When SiNBr (Pca21, orthorhombic) (carriers: electrons) is calculated with HSE, the minimum eigenvalue of the electron effective mass tensor at the HSE06 level is 0.30 mₑ, the largest principal electron effective mass (HSE06) is 0.55 mₑ, the conduction-band DOS effective mass from HSE06 is 0.44 mₑ, the assured HSE06 electron DOS effective mass is 0.44 mₑ, the electron complexity factor (HSE06) is 1 and the assured HSE06 conduction-band complexity factor is 1.

We ran HSE on RhSCl (P63mc, hexagonal) (carriers: electrons) and found that its minimum eigenvalue of the electron effective mass tensor at the HSE06 level is 1.06 mₑ, its largest principal electron effective mass (HSE06) is 2.32 mₑ, its assured HSE06 electron DOS effective mass is 1.97 mₑ, its electron complexity factor (HSE06) is 4.2, its assured HSE06 conduction-band complexity factor is 2.9 and its HSE06 minimum direct CB1–CB2 splitting near the CBM is 0.13 eV.